Relaxed structures from a DFT study of interstitial O near the interface of Al2O3 on Al0.25Ga0.75N(0001)

They can include metastable forms and reference structures, such as a clean host or a free molecule. Learned potentials proposed many of the starting structures, and made any amorphous part.

A periodic cell (Al71Ga56H4N75O80, charge +1, net moment 1 μB), relaxed in r2SCAN:
286
Lattice="11.4785 0 0 -0.4415 11.47 0 -0.3357 -0.4538 23.5157" pbc="T T T"
N 3.497 0.888 0.011
N 5.546 3.198 0.048
N 2.503 4.004 0.106
N 10.931 4.789 0.105
N 7.819 5.515 0.066
N 0.803 10.085 0.056
N 0.364 1.67 0.185
N 8.713 2.412 0.202
N 4.693 6.306 0.189
N 6.913 8.614 0.174
N 3.947 9.337 0.248
N 6.541 0.182 0.324
N 1.724 7.08 0.269
N 10.034 7.836 0.319
N 9.12 10.916 0.324
Ga 7.313 3.741 0.639
Al 5.173 1.473 0.716
Ga 2.191 2.181 0.704
Ga 10.499 2.998 0.731
Ga 4.281 4.491 0.745
Ga 2.564 10.626 0.746
Ga 1.198 5.258 0.792
Ga 9.554 5.995 0.79
Ga 6.51 6.793 0.758
Al 3.47 7.587 0.834
Ga 0.347 8.349 0.837
Ga 10.964 11.327 0.794
Al 8.294 0.704 0.88
Ga 8.662 9.082 0.884
Al 5.658 9.855 0.852
N 5.187 1.419 2.672
N 2.208 2.167 2.687
N 10.654 2.919 2.697
N 7.083 3.991 2.654
N 4.185 4.561 2.703
N 6.447 6.908 2.715
N 3.365 7.585 2.725
N 5.646 9.945 2.744
N 2.553 10.672 2.713
N 10.971 11.347 2.747
N 8.295 0.582 2.769
N 1.177 5.317 2.752
N 9.579 5.99 2.752
N 0.382 8.3 2.782
N 8.722 9.039 2.805
Al 3.464 0.915 3.333
Ga 5.388 3.232 3.336
Ga 2.467 3.997 3.343
Ga 3.865 9.375 3.342
Al 6.519 0.216 3.351
Ga 0.482 1.642 3.358
Ga 9.093 2.16 3.423
Ga 10.914 4.728 3.388
Ga 7.785 5.734 3.381
Ga 4.707 6.319 3.35
Al 1.663 7.045 3.37
Ga 10.08 7.781 3.376
Ga 6.924 8.648 3.409
Ga 0.828 10.091 3.394
Ga 9.218 10.787 3.395
N 7.796 3.412 3.667
N 6.553 0.21 5.25
N 3.427 0.88 5.25
N 0.377 1.681 5.314
N 5.53 3.229 5.27
N 2.505 3.977 5.296
N 10.892 4.661 5.345
N 7.792 5.652 5.313
N 4.778 6.331 5.307
N 1.655 7.023 5.27
N 10.047 7.811 5.327
N 3.847 9.391 5.296
N 0.845 10.104 5.341
N 9.214 10.78 5.347
O 9.049 2.227 5.426
N 6.984 8.596 5.359
Ga 7.344 3.795 5.697
Ga 5.177 1.433 5.918
Ga 4.263 4.542 5.91
Ga 9.604 6.015 5.936
Al 6.496 6.855 5.931
Ga 3.413 7.59 5.921
Ga 0.351 8.314 5.946
Al 8.749 9.043 5.943
Ga 5.625 9.882 5.927
Al 2.561 10.625 5.933
Ga -0.054 -0.112 5.978
Ga 8.31 0.524 6
Ga 2.142 2.179 5.961
Al 10.623 2.913 6.009
Ga 1.199 5.253 5.961
N 7.469 3.675 7.714
N 4.271 4.501 7.838
N 6.529 6.812 7.805
N 8.764 9.082 7.833
N 2.577 10.604 7.83
N -0.042 -0.063 7.929
N 8.304 0.677 7.906
N 5.175 1.439 7.855
N 2.078 2.22 7.931
N 10.535 2.889 7.88
N 1.255 5.22 7.929
N 9.628 6 7.865
N 3.432 7.625 7.869
N 0.352 8.307 7.891
N 5.592 9.876 7.869
Al 8.76 2.446 8.428
Ga 5.658 3.239 8.397
Ga 7.841 5.498 8.426
Ga 4.757 6.304 8.425
Ga 6.506 0.186 8.525
Ga 3.411 0.916 8.526
Al 2.58 3.965 8.493
Ga 10.918 4.716 8.525
Ga 1.684 7.048 8.518
Ga 10.066 7.779 8.522
Ga 6.971 8.616 8.456
Al 3.862 9.375 8.483
Ga 9.222 10.859 8.53
Al 0.357 1.67 8.57
Ga 0.824 10.081 8.553
N 8.783 2.47 10.314
N 5.624 3.271 10.341
N 4.774 6.279 10.335
N 2.663 3.975 10.396
N 7.819 5.523 10.383
N 6.949 8.694 10.382
N 3.866 9.411 10.376
N 6.473 0.203 10.477
N 3.38 0.886 10.489
N 0.315 1.673 10.505
N 10.887 4.691 10.484
N 1.701 7.024 10.486
N 10.069 7.752 10.462
N 0.862 10.038 10.512
N 9.227 10.876 10.462
Ga 7.417 3.71 10.912
Ga 1.247 5.196 10.903
Ga 5.136 1.521 11.028
Al 10.463 2.923 11.043
Al 4.399 4.558 10.977
Ga 6.515 6.854 10.955
Ga 3.502 7.594 10.986
Ga 8.756 9.099 11.016
Al 5.607 9.901 11.001
Ga 8.294 0.691 11.059
Ga 2.096 2.226 11.081
Al 2.564 10.595 11.125
Ga -0.048 -0.191 11.204
Ga 9.543 5.999 11.171
Ga 0.348 8.25 11.159
H 8.35 0.729 12.591
O 7.348 3.361 12.741
O 4.76 4.763 12.735
O 1.177 4.988 12.727
O 6.61 7.327 12.722
O 5.353 9.891 12.737
O 4.74 2.036 12.84
O 3.879 7.466 12.785
O 9.076 8.953 12.832
O 10.41 2.971 12.866
O 2.604 10.782 12.918
O 1.874 2.422 12.993
O 9.01 6.096 12.999
O -0.235 10.722 12.999
O 0.243 7.871 13.054
Al 5.702 3.394 13.62
Al 8.165 7.634 13.56
Al 8.767 2.839 13.747
Al 0.514 3.564 13.675
Al 5.332 8.272 13.7
Al 3.995 6.014 13.805
Al 0.845 6.37 13.792
Al 4.182 10.716 13.833
Al 3.325 2.173 13.987
Al 10.583 9.186 13.96
Al 1.148 11.16 14.198
O 8.69 1.271 14.625
O -0.357 5.339 14.594
O 2.413 6.166 14.66
O 5.543 0.399 14.81
O 4.146 3.56 14.832
Al 9.341 5.691 14.792
O 6.972 8.548 14.755
O 5.112 6.756 14.918
O 4.252 9.291 14.868
O 3.093 0.704 15.004
O 9.612 7.588 14.985
O 0.438 0.799 15.067
O 6.689 2.91 15.078
O 9.035 3.939 15.054
O 0.756 9.649 15.126
O 9.479 10.184 15.126
Al 10.167 0.438 15.268
Al 7.044 1.083 15.433
O 0.866 3.351 15.408
O 7.534 5.844 15.516
Al 8.001 9.539 15.847
Al 6.516 7.222 16.012
Al 7.503 4.133 16.175
Al 4.508 0.758 16.35
Al -0.111 4.738 16.333
Al 2.356 6.355 16.427
O 7.264 11.007 16.413
Al 0.553 1.927 16.556
Al 4.347 3.873 16.577
Al 4.034 9.028 16.559
O 2.518 8.103 16.744
O 10.309 1.276 16.791
O 9.751 5.685 16.82
Al 0.994 9.117 16.777
O 0.737 6.146 16.876
Al 9.655 7.469 16.904
O 6.147 1.344 17.032
O 7.992 8.162 16.982
O 3.814 2.277 17.122
O 5.928 4.431 17.218
O 5.314 7.942 17.221
O 3.266 5.118 17.298
O 10.81 8.779 17.302
O 3.949 10.664 17.294
O -0.21 3.411 17.555
O 8.481 3.702 17.668
Al 7.155 0.295 17.931
O 1.515 1.332 18.002
Al 9.602 2.384 17.954
O 1.568 9.813 18.367
Al 9.075 5.248 18.552
O 8.474 1.111 18.663
Al 3.25 2.232 18.794
O 9.724 7.114 18.866
Al 5.066 7.582 18.941
Al 5.884 4.546 19.035
Al 10.274 9.213 18.972
Al 1.516 -0.081 19.105
O 5.894 10.711 19.088
O 2.1 3.592 19.219
Al 2.917 5.224 19.237
O 8.679 10.025 19.218
Al 4.079 10.573 19.208
O -0.637 10.928 19.188
Al 0.271 3.358 19.334
O 4.645 5.919 19.312
O 3.742 8.732 19.264
O 1.679 6.564 19.356
O 3.396 0.531 19.474
O 10.547 2.062 19.486
O 4.789 3.187 19.523
O 10.629 4.836 19.514
Al 1.944 8.367 19.521
Al 9.838 0.395 19.569
O 7.518 5.125 19.57
Al -0.185 6.575 19.691
Al 7.1 9.609 19.716
O 6.495 8.013 19.803
O 0.115 8.433 19.954
O 1.579 -0.343 21.024
O 0.529 3.513 21.218
O 3.027 5.042 21.17
O 3.984 10.534 21.191
O 9.284 0.536 21.308
O 6.691 1.982 21.265
O 2.046 8.585 21.344
O 3.395 2.207 21.43
Al 5.203 2.857 21.392
O 5.779 4.674 21.424
Al 3.182 0.379 21.536
O 8.907 3.762 21.483
Al 7.571 5.053 21.492
O 10.815 6.287 21.46
O 7.223 9.685 21.491
O 8.008 6.844 21.602
O 4.818 7.562 21.592
O 10.014 9.194 21.621
Al 0.47 9.513 21.616
Al 2.221 3.555 21.735
Al 10.574 4.462 21.685
Al 6.616 8 21.741
Al 8.318 2.036 21.784
Al 4.454 5.818 21.831
Al 3.668 8.925 21.894
Al 9.621 7.457 22.004
Al 8.741 10.391 22.017
H 0.034 1.184 22.679
H 6.242 -0.283 22.813
H 1.355 6.644 22.764

A periodic cell (Al71Ga56H4N75O80, charge -1, net moment 1 μB), relaxed in r2SCAN:
286
Lattice="11.4785 0 0 -0.4415 11.47 0 -0.3357 -0.4538 23.5157" pbc="T T T"
N 3.501 0.874 0.009
N 5.586 3.168 0.024
N 8.733 2.38 0.124
N 2.539 3.987 0.118
N 10.962 4.795 0.08
N 7.851 5.482 0.053
N 0.81 10.076 0.053
N 0.38 1.658 0.153
N 4.717 6.279 0.197
N 6.929 8.58 0.171
N 3.953 9.314 0.246
N 6.526 0.144 0.268
N 1.743 7.072 0.268
N 10.052 7.826 0.31
N 9.134 10.894 0.292
Al 5.183 1.447 0.72
Ga 2.189 2.165 0.727
Ga 10.51 2.993 0.69
Ga 7.361 3.706 0.673
Al 8.283 0.677 0.815
Ga 4.331 4.452 0.77
Ga 1.227 5.245 0.798
Ga 9.581 5.983 0.804
Ga 6.546 6.752 0.777
Al 3.491 7.561 0.844
Al 5.67 9.822 0.849
Ga 2.572 10.611 0.76
Ga 10.965 11.33 0.801
Ga 0.36 8.339 0.852
Ga 8.679 9.074 0.891
N 10.563 2.963 2.615
N 8.226 0.605 2.663
N 5.183 1.388 2.662
N 2.167 2.154 2.693
N 7.414 3.707 2.679
N 4.33 4.477 2.727
N 1.252 5.294 2.743
N 6.522 6.786 2.724
N 3.399 7.548 2.728
N 5.657 9.874 2.731
N 2.558 10.659 2.717
N 10.955 11.362 2.739
N 9.612 5.988 2.753
N 0.394 8.291 2.79
N 8.733 9.06 2.8
Ga 8.768 2.414 3.202
Al 6.512 0.167 3.317
Al 3.457 0.923 3.34
Ga 5.659 3.183 3.33
Ga 2.553 3.96 3.34
Ga 3.872 9.352 3.348
Ga 0.367 1.692 3.374
Ga 10.958 4.717 3.364
Ga 7.831 5.49 3.365
Ga 4.755 6.275 3.356
Al 1.685 7.03 3.375
Ga 10.069 7.776 3.394
Ga 6.958 8.571 3.398
Ga 0.81 10.104 3.398
Ga 9.17 10.869 3.388
N 9.223 1.915 4.938
N 6.53 0.171 5.218
N 3.455 0.884 5.255
N 0.417 1.696 5.326
N 5.637 3.227 5.292
N 2.547 3.968 5.291
N 10.953 4.672 5.308
N 7.764 5.629 5.302
N 4.786 6.321 5.315
N 1.67 7.023 5.271
N 10.042 7.765 5.342
N 6.985 8.587 5.347
N 3.847 9.379 5.298
N 0.849 10.099 5.339
N 9.234 10.706 5.332
Ga -0.066 -0.093 5.948
Ga 8.33 0.556 5.886
Ga 5.212 1.428 5.918
Ga 4.283 4.52 5.904
Ga 1.213 5.238 5.943
Ga 9.597 5.937 5.935
Al 6.504 6.868 5.918
Ga 3.418 7.583 5.923
Ga 0.343 8.304 5.933
Al 8.756 9.017 5.939
Ga 5.632 9.88 5.915
Al 2.564 10.626 5.924
Ga 2.148 2.175 5.964
Al 10.513 2.904 5.965
Ga 7.199 3.975 6.12
O 8.827 3.293 6.47
N 8.303 0.735 7.833
N 4.205 4.532 7.843
N 6.505 6.87 7.808
N 8.755 9.099 7.837
N 2.573 10.603 7.828
N -0.034 -0.062 7.917
N 5.167 1.46 7.869
N 2.115 2.215 7.945
N 10.669 2.885 7.95
N 1.245 5.246 7.924
N 9.596 5.994 7.884
N 3.429 7.643 7.877
N 0.344 8.308 7.886
N 5.587 9.914 7.866
N 7.203 3.85 8.077
Al 8.751 2.591 8.241
Ga 4.746 6.315 8.428
Ga 6.536 0.235 8.496
Ga 3.421 0.907 8.524
Ga 5.497 3.256 8.535
Al 2.537 3.979 8.491
Ga 10.917 4.706 8.513
Ga 7.8 5.601 8.536
Ga 1.679 7.056 8.507
Ga 10.054 7.782 8.508
Ga 6.958 8.66 8.452
Al 3.866 9.392 8.477
Ga 0.811 10.084 8.532
Ga 9.206 10.914 8.48
Al 0.395 1.662 8.576
N 8.771 2.516 10.243
N 2.633 3.989 10.407
N 4.758 6.288 10.352
N 6.933 8.719 10.391
N 3.863 9.426 10.377
N 9.218 10.901 10.434
N 6.478 0.226 10.47
N 3.377 0.884 10.501
N 0.322 1.667 10.527
N 5.547 3.271 10.459
N 10.872 4.723 10.497
N 7.801 5.58 10.474
N 1.692 7.038 10.49
N 10.057 7.773 10.461
N 0.853 10.045 10.506
Ga 7.394 3.721 10.865
Ga 1.221 5.212 10.901
Ga 8.307 0.755 10.998
Al 10.446 2.936 10.988
Al 4.353 4.58 11.021
Ga 6.489 6.889 10.981
Ga 3.49 7.612 10.981
Ga 8.747 9.13 10.994
Al 5.602 9.934 11
Ga 5.126 1.506 11.063
Ga 2.092 2.228 11.076
Ga 0.335 8.263 11.142
Al 2.551 10.599 11.118
Ga -0.059 -0.18 11.186
Ga 9.538 6.024 11.189
H 8.396 0.818 12.539
O 7.335 3.375 12.732
O 1.171 4.992 12.737
O 6.581 7.364 12.747
O 5.327 9.928 12.743
O 10.409 2.981 12.843
O 4.722 4.777 12.778
O 3.86 7.493 12.792
O 9.058 8.976 12.826
O 4.741 2.003 12.89
O 2.58 10.783 12.917
O 1.883 2.42 13.003
O 8.997 6.13 13.025
O -0.251 10.72 12.996
O 0.228 7.879 13.053
Al 5.698 3.392 13.615
Al 0.517 3.546 13.647
Al 8.148 7.663 13.559
Al 8.767 2.848 13.711
Al 5.309 8.31 13.706
Al 3.978 6.049 13.819
Al 0.833 6.378 13.787
Al 4.155 10.754 13.847
Al 10.567 9.192 13.944
Al 3.323 2.169 14.007
Al 1.141 11.15 14.181
O 8.69 1.288 14.623
O -0.37 5.381 14.613
O 2.395 6.183 14.672
O 5.56 0.39 14.841
Al 9.327 5.71 14.791
O 6.961 8.574 14.771
O 4.137 3.545 14.855
O 5.093 6.788 14.934
O 4.227 9.314 14.875
O 3.113 0.68 15.005
O 9.021 3.952 15.031
O 9.593 7.616 14.998
O 0.445 0.805 15.054
O 6.676 2.915 15.088
O 0.759 9.653 15.128
O 9.48 10.198 15.124
Al 10.169 0.451 15.248
Al 7.053 1.096 15.443
O 0.843 3.356 15.389
O 7.519 5.854 15.532
Al 8.01 9.549 15.854
Al 6.509 7.24 16.015
Al 7.503 4.136 16.172
Al -0.121 4.739 16.324
Al 4.524 0.754 16.366
Al 2.347 6.347 16.441
O 7.279 11.018 16.422
Al 0.556 1.927 16.547
Al 4.358 3.864 16.588
Al 4.028 9.028 16.564
O 10.314 1.273 16.779
O 9.741 5.692 16.819
O 2.512 8.096 16.75
Al 0.994 9.124 16.777
O 0.739 6.12 16.918
Al 9.647 7.477 16.908
O 7.988 8.175 16.994
O 6.159 1.349 17.052
O 3.822 2.267 17.136
O 5.937 4.42 17.233
O 5.313 7.951 17.228
O 3.278 5.116 17.295
O 10.814 8.777 17.3
O 3.962 10.66 17.306
O -0.206 3.404 17.543
O 8.494 3.697 17.657
Al 7.168 0.294 17.942
Al 9.617 2.382 17.947
O 1.511 1.319 17.986
O 1.582 9.813 18.361
Al 9.082 5.244 18.551
O 8.492 1.112 18.657
Al 3.282 2.234 18.818
O 9.731 7.119 18.864
Al 5.071 7.574 18.946
Al 10.282 9.197 18.98
Al 1.527 -0.084 19.099
Al 5.898 4.54 19.053
O 5.909 10.702 19.093
O 2.112 3.587 19.196
Al 2.935 5.213 19.242
O 8.687 10.017 19.194
Al 4.091 10.568 19.218
O -0.625 10.914 19.182
Al 0.288 3.356 19.324
O 4.656 5.912 19.305
O 3.751 8.728 19.262
O 1.706 6.556 19.361
O 3.404 0.524 19.468
O 10.568 2.055 19.475
O 4.793 3.186 19.527
O 10.649 4.836 19.487
Al 1.957 8.362 19.517
Al 9.855 0.385 19.552
O 7.535 5.118 19.567
Al -0.166 6.568 19.673
Al 7.116 9.587 19.707
O 6.507 7.994 19.795
O 0.139 8.419 19.934
O 1.588 -0.352 21.017
O 6.714 1.984 21.197
O 0.556 3.517 21.203
O 3.049 5.024 21.17
O 3.988 10.522 21.186
O 9.297 0.512 21.274
O 2.057 8.58 21.338
O 3.405 2.195 21.42
Al 5.229 2.842 21.419
O 5.798 4.668 21.411
O 10.834 6.283 21.438
O 8.938 3.755 21.451
Al 7.595 5.035 21.51
O 7.243 9.659 21.477
Al 3.185 0.368 21.553
O 8.028 6.829 21.592
O 4.827 7.547 21.584
O 10.032 9.176 21.586
Al 0.484 9.505 21.625
Al 8.335 2.025 21.748
Al 10.599 4.461 21.688
Al 6.632 7.978 21.747
Al 2.241 3.545 21.758
Al 4.471 5.801 21.849
Al 3.676 8.911 21.901
Al 9.64 7.442 22.003
Al 8.761 10.373 21.998
H 0.066 1.157 22.649
H 6.182 -0.333 22.758
H 1.37 6.643 22.764

A periodic cell (Al71Ga56H4N75O80, charge -2), relaxed in r2SCAN:
286
Lattice="11.4785 0 0 -0.4415 11.47 0 -0.3357 -0.4538 23.5157" pbc="T T T"
N 7.855 5.533 0.011
N 8.725 2.398 0.11
N 2.534 3.997 0.131
N 10.953 4.787 0.139
N 0.808 10.082 0.053
N 0.347 1.685 0.208
N 4.718 6.29 0.21
N 6.924 8.612 0.186
N 6.541 0.172 0.261
N 1.746 7.075 0.293
N 10.054 7.844 0.318
N 3.96 9.333 0.268
N 9.148 10.899 0.275
Ga 7.355 3.748 0.65
Al 5.155 1.453 0.688
Ga 2.174 2.173 0.74
Al 8.306 0.696 0.837
Ga 10.449 2.993 0.793
Ga 4.337 4.453 0.794
Ga 1.226 5.246 0.838
Ga 9.571 6.004 0.821
Ga 6.548 6.779 0.793
Ga 2.57 10.628 0.77
Ga 10.962 11.335 0.813
Al 3.498 7.576 0.871
Ga 0.363 8.35 0.865
Ga 8.677 9.098 0.906
Al 5.678 9.874 0.892
N 5.04 1.369 2.541
N 7.416 3.857 2.562
N 8.352 0.569 2.651
N 2.115 2.173 2.708
N 10.475 2.958 2.733
N 4.323 4.483 2.742
N 6.513 6.839 2.742
N 2.541 10.649 2.724
N 1.237 5.298 2.78
N 9.63 6.024 2.768
N 3.402 7.564 2.751
N 0.399 8.299 2.803
N 8.739 9.06 2.818
N 5.672 9.946 2.772
N 10.978 11.356 2.752
Al 3.425 0.93 3.31
Ga 7.831 5.529 3.339
Al 6.548 0.337 3.408
Ga 0.332 1.701 3.367
Ga 8.603 2.429 3.392
Ga 5.698 3.14 3.352
Ga 2.561 3.968 3.36
Ga 10.933 4.721 3.393
Ga 4.756 6.273 3.367
Al 1.688 7.041 3.388
Ga 10.076 7.797 3.396
Ga 6.942 8.62 3.42
Ga 3.899 9.387 3.361
Ga 0.818 10.106 3.409
Ga 9.189 10.865 3.381
O 6.915 1.934 4.088
N 3.423 0.895 5.247
N 0.341 1.716 5.335
N 2.511 3.99 5.32
N 7.805 5.518 5.307
N 4.775 6.34 5.333
N 1.653 7.036 5.29
N 3.82 9.37 5.319
N 6.496 0.014 5.379
N 8.888 2.488 5.435
N 5.527 3.324 5.419
N 10.93 4.713 5.361
N 10.033 7.829 5.352
N 6.997 8.518 5.377
N 0.83 10.125 5.361
N 9.178 10.826 5.35
Ga 8.258 0.688 5.906
Ga 5.236 1.441 5.865
Ga 2.129 2.185 5.942
Ga 7.392 3.673 5.887
Ga 9.587 6.007 5.92
Al 6.529 6.773 5.912
Ga 3.411 7.587 5.925
Ga 0.341 8.328 5.945
Al 8.728 9.081 5.934
Al 2.563 10.64 5.927
Ga 11.383 -0.081 5.96
Al 10.558 2.963 5.994
Ga 4.256 4.562 5.956
Ga 1.204 5.262 5.96
Ga 5.616 9.778 5.978
N 6.531 6.791 7.814
N 8.752 9.088 7.842
N 2.57 10.604 7.841
N -0.055 -0.054 7.934
N 8.291 0.691 7.908
N 5.166 1.437 7.868
N 2.07 2.224 7.942
N 10.533 2.907 7.913
N 7.439 3.691 7.89
N 4.239 4.522 7.906
N 9.613 6.006 7.877
N 3.421 7.622 7.893
N 0.346 8.313 7.904
N 5.576 9.828 7.936
N 1.244 5.228 7.952
Al 8.756 2.44 8.446
Ga 5.621 3.235 8.418
Ga 4.754 6.309 8.439
Ga 6.504 0.177 8.486
Ga 3.413 0.921 8.508
Al 2.559 3.968 8.504
Ga 10.905 4.722 8.523
Ga 7.835 5.501 8.466
Ga 1.675 7.049 8.518
Ga 10.054 7.786 8.507
Ga 6.968 8.594 8.461
Al 3.845 9.369 8.498
Ga 0.81 10.095 8.536
Ga 9.192 10.882 8.498
Al 0.347 1.681 8.556
N 8.782 2.46 10.351
N 5.601 3.267 10.383
N 2.645 3.974 10.419
N 7.814 5.529 10.429
N 4.769 6.285 10.363
N 6.947 8.683 10.402
N 3.847 9.409 10.4
N 6.463 0.196 10.475
N 3.371 0.883 10.496
N 0.31 1.672 10.514
N 10.875 4.696 10.503
N 1.692 7.024 10.504
N 10.064 7.752 10.466
N 0.853 10.04 10.515
N 9.219 10.875 10.458
Ga 7.405 3.702 10.905
Ga 1.232 5.196 10.903
Ga 5.131 1.509 11.021
Al 10.459 2.922 11.043
Al 4.384 4.558 10.984
Ga 6.509 6.854 10.973
Ga 3.492 7.594 10.993
Ga 8.752 9.102 11.005
Al 5.599 9.9 10.989
Ga 8.281 0.68 11.056
Ga 2.091 2.219 11.072
Ga 0.34 8.254 11.148
Al 2.552 10.598 11.124
Ga -0.06 -0.19 11.186
Ga 9.538 6.003 11.178
H 8.323 0.698 12.594
O 1.168 4.982 12.737
O 6.599 7.32 12.747
O 5.349 9.889 12.739
O 7.342 3.365 12.754
O 4.74 4.758 12.756
O 3.869 7.472 12.801
O 9.069 8.956 12.835
O 4.741 2.019 12.86
O 10.414 2.967 12.879
O 2.597 10.785 12.928
O 1.879 2.412 13
O 9.008 6.104 13.02
O -0.241 10.718 12.998
O 0.237 7.873 13.063
Al 5.697 3.386 13.622
Al 8.16 7.639 13.562
Al 8.767 2.846 13.743
Al 0.526 3.545 13.667
Al 5.325 8.275 13.704
Al 3.989 6.019 13.813
Al 0.838 6.367 13.791
Al 4.183 10.719 13.833
Al 10.577 9.188 13.95
Al 3.329 2.168 13.995
Al 1.145 11.16 14.19
O 8.685 1.279 14.627
O -0.365 5.358 14.611
O 2.405 6.163 14.665
O 5.541 0.394 14.823
Al 9.335 5.699 14.804
O 6.967 8.554 14.763
O 4.147 3.544 14.854
O 5.104 6.758 14.931
O 4.25 9.296 14.875
O 3.09 0.705 15.019
O 0.434 0.809 15.045
O 9.601 7.602 14.995
O 6.681 2.91 15.093
O 9.027 3.945 15.055
O 0.759 9.658 15.131
O 9.477 10.191 15.123
Al 10.167 0.445 15.252
Al 7.041 1.086 15.439
O 0.87 3.355 15.4
O 7.525 5.844 15.531
Al 8.006 9.539 15.85
Al 6.513 7.227 16.018
Al 7.498 4.132 16.189
Al -0.109 4.739 16.333
Al 4.503 0.758 16.365
Al 2.358 6.348 16.432
O 7.263 11.006 16.41
Al 0.559 1.924 16.548
Al 4.36 3.863 16.599
Al 4.032 9.028 16.566
O 2.517 8.098 16.73
O 10.312 1.276 16.775
O 9.748 5.694 16.816
Al 0.995 9.117 16.779
O 0.743 6.139 16.891
Al 9.654 7.477 16.912
O 6.15 1.339 17.041
O 7.989 8.164 16.985
O 3.82 2.271 17.15
O 5.94 4.421 17.244
O 5.317 7.947 17.221
O 3.276 5.115 17.289
O 10.812 8.782 17.297
O 3.956 10.661 17.296
O -0.205 3.4 17.538
O 8.497 3.701 17.664
Al 7.164 0.291 17.936
Al 9.621 2.386 17.945
O 1.504 1.303 17.97
O 1.58 9.805 18.357
O 8.493 1.111 18.638
Al 9.087 5.251 18.553
Al 3.292 2.246 18.844
O 9.733 7.136 18.861
Al 5.068 7.581 18.945
Al 10.274 9.188 18.987
Al 1.519 -0.089 19.087
Al 5.898 4.557 19.081
O 5.901 10.707 19.087
O 2.101 3.593 19.189
O 3.745 8.73 19.24
O 8.675 10.018 19.178
Al 4.083 10.568 19.221
O -0.635 10.91 19.164
Al 0.278 3.376 19.334
Al 2.935 5.213 19.252
O 4.648 5.923 19.291
O 10.662 4.859 19.446
O 1.705 6.557 19.358
Al 9.852 0.388 19.545
O 3.4 0.523 19.455
O 10.568 2.061 19.472
O 4.785 3.203 19.528
Al 1.958 8.362 19.527
O 7.544 5.142 19.56
Al -0.169 6.569 19.687
Al 7.109 9.597 19.711
O 6.496 8.008 19.795
O 0.143 8.415 19.936
O 1.575 -0.358 20.992
O 6.728 2.022 21.162
O 0.547 3.545 21.213
O 3.053 5.03 21.175
O 3.974 10.523 21.175
O 9.294 0.521 21.26
O 2.062 8.583 21.345
O 3.378 2.202 21.385
Al 5.233 2.857 21.438
O 8.95 3.78 21.449
O 5.802 4.699 21.379
O 10.819 6.273 21.448
Al 3.162 0.373 21.542
Al 7.604 5.071 21.513
O 7.238 9.68 21.474
O 8.03 6.872 21.575
O 4.822 7.561 21.59
O 10.032 9.184 21.566
Al 0.484 9.51 21.633
Al 8.338 2.044 21.75
Al 2.237 3.555 21.777
Al 10.598 4.459 21.765
Al 6.627 8.003 21.769
Al 4.472 5.812 21.869
Al 3.676 8.925 21.93
Al 9.639 7.457 22.014
Al 8.763 10.385 21.993
H -0.005 1.216 22.703
H 6.233 -0.323 22.753
H 1.378 6.637 22.788
N 3.125 0.426 23.482
N 5.237 2.735 23.485
